Calculations on a Ti atom (bonded to 4 F, and to 2 O of the surface) of intact adsorbed TiF4 on SiO2(0001) (α-quartz, 9.7 geminal silanols/nm²) (areal coverage of 0.70 per square nanometer) with r2SCAN ΔSCF on r2SCAN+rVV10 geometries (remark: its lab check passed, but had no case like this; its calibration, in a metal, may not carry over; less sure, as electrons probably drifted into a level that the hole pulls down; less sure for a transition metal in a compound) yield an EB(Ti 2p3/2) (adsorbate-free surface E_vac = 0, calibrated to one experimental line) of 465.22 eV.